Simulation summary

| crystal | system | functional | remark | result |
|---|---|---|---|---|
| amorphous Ga-Zn mixed oxide with a molar Ga-to-Zn ratio of 1:5 | Zn atom (bonded to 4 O at 1.91 to 2.03 Å), defect-free, quenched sample 1 | LAK on r²SCAN geometries | such values missed their lab check; a learned potential made the glass | ⁶⁷Zn NMR quadrupolar coupling parameter C_Q 13.9 MHz |
| a-InGaZnO4 | Zn atom (bonded to 4 O; to 5 O without the defect; 2.57 Å from the defect) at an O vacancy (charge +2; the missing O was bonded to 2 In and 2 Zn; nearest metals Zn at 2.1 Å, In at 2.3 Å, In at 2.4 Å, Zn at 2.6 Å and Ga at 3.2 Å) | LAK on r²SCAN geometries | such values missed their lab check; a learned potential made the glass | ⁶⁷Zn NMR quadrupolar coupling parameter C_Q 23.8 MHz |
| amorphous In-Zn mixed oxide with a molar In-to-Zn ratio of 1:3 | Zn atom (bonded to 4 O; 2.38 Å from the defect) at interstitial H (charge -1; as a hydroxyl; nearest metals Zn at 2.2 Å, Zn at 2.4 Å, Zn at 2.4 Å, Zn at 2.4 Å and Zn at 2.4 Å) | DFT (r2SCAN) | such values missed their lab check; a learned potential made the glass; it may ionize in a larger cell; metals trap two of the electrons, and in HSE06 such forms are almost never as stable as charge +1 | ⁶⁷Zn NMR quadrupolar coupling parameter C_Q -18.8 MHz; quadrupole asymmetry parameter η 0.63 |
| amorphous indium gallium zinc oxide with an atomic ratio of In:Ga:Zn = 1:1:4 | Zn atom (bonded to 4 O at 1.92 to 2.05 Å), defect-free, quenched sample 2 | DFT (r2SCAN) | such values missed their lab check; a learned potential made the glass | ⁶⁷Zn NMR quadrupolar coupling parameter C_Q -17.9 MHz; quadrupole asymmetry parameter η 0.46 |
| amorphous Ga-Zn mixed oxide with a molar Ga-to-Zn ratio of 1:1 | Zn atom (bonded to 4 O; 3.28 Å from the defect) at interstitial H (charge -1; as a hydroxyl; nearest metals Zn at 2.3 Å, Ga at 2.3 Å, Ga at 2.5 Å, Ga at 3.2 Å and Zn at 3.3 Å) | LAK on r²SCAN geometries | such values missed their lab check; a learned potential made the glass; it may ionize in a larger cell; metals trap two of the electrons, and in HSE06 such forms are almost never as stable as charge +1; includes a lasting rearrangement of the glass | ⁶⁷Zn NMR quadrupolar coupling parameter C_Q -4.1 MHz |
| amorphous In-Ga-Zn oxide (In:Ga:Zn = 2:1:1) | Zn atom (bonded to 4 O and 1 H; to 4 O without the defect; 1.87 Å from the defect) at interstitial H (charge -1; as H on metal; nearest metals In at 1.8 Å, Zn at 1.9 Å, Zn at 1.9 Å, Zn at 2.3 Å and Ga at 3.2 Å) | HSE06 on r²SCAN geometries | such values missed their lab check; a learned potential made the glass; usually not the lowest form at this charge | ⁶⁷Zn NMR quadrupolar coupling parameter C_Q 21.5 MHz |
| amorphous In-Zn mixed oxide with a molar In-to-Zn ratio of 1:5 | Zn atom (bonded to 5 O at 1.96 to 2.39 Å), defect-free, quenched sample 2 | DFT (r2SCAN) | such values missed their lab check; a learned potential made the glass; the sign means little, as η is near 1 | ⁶⁷Zn NMR quadrupolar coupling parameter C_Q -14.5 MHz; quadrupole asymmetry parameter η 0.90 |
| amorphous In-Zn oxide (In:Zn = 2:1) | Zn atom (bonded to 4 O; 3.67 Å from the defect) at interstitial H (charge -1; as H on metal; nearest metals In at 1.9 Å, In at 1.9 Å, In at 3.0 Å, In at 3.1 Å and In at 3.4 Å) | HSE06 on r²SCAN geometries | such values missed their lab check; a learned potential made the glass; the structure isn't a minimum in HSE06; usually not the lowest form at this charge | ⁶⁷Zn NMR quadrupolar coupling parameter C_Q 22.9 MHz |
| amorphous Ga-Zn mixed oxide with a molar Ga-to-Zn ratio of 1:2 | Zn atom (bonded to 4 O; 2.94 Å from the defect) at an O vacancy holding two H (charge +2; as one H on metal and a hydroxyl; the missing O was bonded to 1 Ga and 3 Zn; nearest metals Ga at 1.9 Å, Zn at 1.9 Å, Zn at 2.1 Å, Zn at 2.8 Å and Zn at 3.3 Å) | HSE06 on r²SCAN geometries | such values missed their lab check; a learned potential made the glass | ⁶⁷Zn NMR quadrupolar coupling parameter C_Q -34.2 MHz |
| amorphous indium gallium zinc oxide with an atomic ratio of In:Ga:Zn = 2:1:2 | Zn atom (bonded to 4 O; 3.59 Å from the defect) at an O vacancy holding one H (charge +1; as H on metal; the missing O was bonded to 3 In and 1 Ga; nearest metals Ga at 1.9 Å, In at 2.2 Å, In at 2.4 Å, In at 2.5 Å and Ga at 3.4 Å) | HSE06 on r²SCAN geometries | such values missed their lab check; a learned potential made the glass | ⁶⁷Zn NMR quadrupolar coupling parameter C_Q 23.8 MHz |
| amorphous In-Ga-Zn oxide (In:Ga:Zn = 2:2:1) | Zn atom (bonded to 4 O at 1.85 to 2.13 Å), defect-free, quenched sample 6 | HSE06 on r²SCAN geometries | such values missed their lab check; a learned potential made the glass | ⁶⁷Zn NMR quadrupolar coupling parameter C_Q -32.8 MHz |
| amorphous In-Ga-Zn oxide (In:Ga:Zn = 5:1:6) | Zn atom (bonded to 4 O; 3.16 Å from the defect) at an O vacancy holding one H (charge -1; as H on metal; the missing O was bonded to 2 In and 2 Zn; nearest metals Zn at 2.0 Å, Zn at 2.1 Å, In at 2.1 Å, In at 2.3 Å and In at 3.7 Å) | LAK on r²SCAN geometries | such values missed their lab check; a learned potential made the glass; metals trap two of the electrons, and in HSE06 such forms are almost never as stable as charge +1; includes a lasting rearrangement of the glass | ⁶⁷Zn NMR quadrupolar coupling parameter C_Q 13.6 MHz |
| amorphous indium gallium zinc oxide with an atomic ratio of In:Ga:Zn = 1:1:2 | Zn atom (bonded to 4 O at 1.89 to 2.00 Å), defect-free, quenched sample 3 | r²SCAN with semicore states | such values missed their lab check; a learned potential made the glass; the sign means little, as η is near 1 | ⁶⁷Zn NMR quadrupolar coupling parameter C_Q 15.6 MHz |
| amorphous indium gallium zinc oxide with an atomic ratio of In:Ga:Zn = 3:1:1 | Zn atom (bonded to 3 O; to 4 O without the defect; 2.37 Å from the defect) at an O vacancy holding two H (charge 0; as two H on metals; the missing O was bonded to 2 In and 2 Zn; nearest metals Zn at 1.9 Å, In at 2.2 Å, Zn at 2.5 Å, In at 2.5 Å and Zn at 3.0 Å) | HSE06 on r²SCAN geometries | such values missed their lab check; a learned potential made the glass | ⁶⁷Zn NMR quadrupolar coupling parameter C_Q 51.5 MHz |
| amorphous indium gallium zinc oxide with an atomic ratio of In:Ga:Zn = 1:3:6 | Zn atom (bonded to 5 O at 1.99 to 2.25 Å), defect-free, quenched sample 2 | r²SCAN with semicore states | such values missed their lab check; a learned potential made the glass | ⁶⁷Zn NMR quadrupolar coupling parameter C_Q 14.2 MHz |
| amorphous In-Zn mixed oxide with a molar In-to-Zn ratio of 1:1 | Zn atom (bonded to 4 O; 3.77 Å from the defect) at interstitial H (charge -1; as H on metal; nearest metals Zn at 1.6 Å, In at 1.9 Å, Zn at 2.4 Å, Zn at 2.7 Å and In at 2.8 Å) | DFT (r2SCAN) | such values missed their lab check; a learned potential made the glass; usually not the lowest form at this charge | ⁶⁷Zn NMR quadrupolar coupling parameter C_Q 26.6 MHz; quadrupole asymmetry parameter η 0.20 |
| amorphous indium gallium zinc oxide with an atomic ratio of In:Ga:Zn = 4:1:1 | Zn atom (bonded to 4 O; 2.42 Å from the defect) at interstitial H (charge -1; as a hydroxyl; nearest metals In at 2.3 Å, Zn at 2.4 Å, In at 2.5 Å, Zn at 2.5 Å and In at 2.7 Å) | LAK on r²SCAN geometries | such values missed their lab check; a learned potential made the glass; it may ionize in a larger cell; metals trap two of the electrons, and in HSE06 such forms are almost never as stable as charge +1 | ⁶⁷Zn NMR quadrupolar coupling parameter C_Q -21.3 MHz |
| amorphous indium gallium zinc oxide with an atomic ratio of In:Ga:Zn = 3:1:2 | Zn atom (bonded to 4 O; to 5 O without the defect; 3.44 Å from the defect) at an O vacancy (charge +2; the missing O was bonded to 2 In and 1 Ga; nearest metals Ga at 2.4 Å, In at 2.6 Å, Ga at 3.2 Å, In at 3.3 Å and Zn at 3.4 Å) | LAK on r²SCAN geometries | such values missed their lab check; a learned potential made the glass | ⁶⁷Zn NMR quadrupolar coupling parameter C_Q -29.5 MHz |
| amorphous In-Ga-Zn oxide (In:Ga:Zn = 2:1:3) | Zn atom (bonded to 4 O; to 5 O without the defect; 2.11 Å from the defect) at an O vacancy (charge +2; the missing O was bonded to 1 In, 1 Ga and 2 Zn; nearest metals Zn at 2.1 Å, Zn at 2.1 Å, In at 2.4 Å, Ga at 2.6 Å and In at 3.0 Å) | HSE06 on r²SCAN geometries | such values missed their lab check; a learned potential made the glass | ⁶⁷Zn NMR quadrupolar coupling parameter C_Q -26.5 MHz |